Q: What does HISS give for O interstitial in amorphous In-Zn-O (In:Zn = 2:1) (site relaxing to a peroxide at q = 0, first O: d(O–In) = 2.07, 2.37 Å, second O: d(O–Zn) = 2.02 Å, d(O–In) = 2.26, 2.28 Å) (remark: a learned potential made the glass; not checked against measurements, and a related check on crystals missed; a single hole may be bound too weakly; one site in one model; includes a lasting rearrangement of the glass)?
A: The effective correlation energy U is -1.39 eV.